{"compound": "Ga2CuAgTe2Se2", "space_group": "C2, monoclinic", "system": "Ag-site vacancy", "method": "r2SCAN+rVV10 with HSE06 band edges", "transition level above valence band (0/-1) [eV]": 0.04, "transition level below conduction band (0/-1) [eV]": 1.15}